We ran r²SCAN on hcp Y (uniaxial strain ∥ [112̄0]: +1.5%, transverse dimensions constant) and found that its lowest zone-center optical phonon frequency (negative if imaginary) is 86.25 cm-1. When PtNiSi (space group F-43m) is calculated with PBE, the lowest zone-center optical phonon frequency (negative if imaginary) is 173.4 cm-1. We ran PBE on trigonal GaB₂AsSb₂ (space group P3m1) and found that its lowest zone-center optical phonon frequency (negative if imaginary) is 48.78 cm-1. When tetragonal LaBiAl₂O₆ (space group I4̄2m) is calculated with PBEsol, the lowest zone-center optical phonon frequency (negative if imaginary) is -122.8 cm-1. When monoclinic Sc₂Te₃ (space group C2/c) ((001) biaxial strain, ε∥ = +3%, ε⊥ = 0) is calculated with PBEsol, the lowest zone-center optical phonon frequency (negative if imaginary) is 61.42 cm-1. When triclinic Si₃GeP₄SeO (space group P1) is calculated with MACE-MPA-0 (machine-learned potential), the lowest zone-center optical phonon frequency (negative if imaginary) is 59.95 cm-1. We ran PET-MAD-S 1.6 (machine-learned potential) on trigonal B₃AlN₃As (space group P3m1) and found that its lowest zone-center optical phonon frequency (negative if imaginary) is -54.93 cm-1. When tetragonal InHF₂ (space group P4/mmm) is calculated with PBEsol, the lowest zone-center optical phonon frequency (negative if imaginary) is 29.87 cm-1 and the mean high-frequency relative permittivity is 2.801.